Simulation summary

Crystal	Space group	System	Method	Remark	Result
Pd6AuCu	P4/mmm	-1.2% uniaxial strain along [001]	HSE06	doubtful	density of states within about 0.2 eV of the Fermi level 0.753 states/eV per atom
Pd6Cu2B	Fm-3m	-	PBEsol	doubtful: two programs disagree under PBEsol	refractive index at 193 nm 1.539